First-principles data

According to DFT-LDA, Ge3O8Sr5 (I4mm) (remark: doubtful: it includes the strain energy of another functional's geometry) has a formation energy of -2.34 eV/atom.
According to DFT (PBEsol), Ti2Cu6B (Fm-3m) has a formation energy of 0.12 eV/atom.
At the PET-MAD-S 1.6 (machine-learned potential) level, AsGePPbSn (P1) shows a formation energy of 0.03 eV/atom.
At the BEEF-vdW level, Ca6Zn2N (Fm-3m) shows a formation energy of -0.35 eV/atom.